r2SCAN on HSE06 geometries gives the Au–O complex (Au_{Si}–Oᵢ) in diamond cubic silicon (Fd-3m) (charge 0, spin 1/2, about Cs symmetry, nucleus: Si with 3 Si at 2.33 to 2.40 Å and 1 Au at 2.37 Å, 4.11 Å from the atom with the most spin) an atomic spin population (Voronoi partitioning) of 0.011 electrons.